prereaction complex for gas-phase formation of RhH(C$_{2}$H$_{5}$)I(CO)$_{3}$ from RhH(CO)$_{3}$ and CH$_{3}$CH$_{2}$I by oxidative addition (OA), singlet state; ωB97X-D3(BJ); C–I distance (bond broken in the reaction): 2.13 Å; Mayer bond order of the C–I bond broken in the reaction: 1.01; Rh–C distance (bond formed in the reaction): 3.72 Å; Mayer bond order for the rhodium–carbon bond established in the course of the reaction: 0.00; Rh–I distance (bond formed in the reaction): 2.75 Å; Mayer bond order for the rhodium–iodine bond established in the course of the reaction: 0.47
vapor-phase oxidative addition (OA) step Rh(CH$_{2}$CHCH$_{2}$)(CO)$_{2}$ + CH$_{3}$CH$_{2}$I → Rh(CH$_{2}$CHCH$_{2}$)(C$_{2}$H$_{5}$)I(CO)$_{2}$; ωB97X-D3(BJ) (remark: the path may end in a higher isomer of the product); internuclear distance R(C-I) of the ruptured bond in the reaction product: 4.83 Å; C–I Mayer bond order in the product (broken bond): 0.10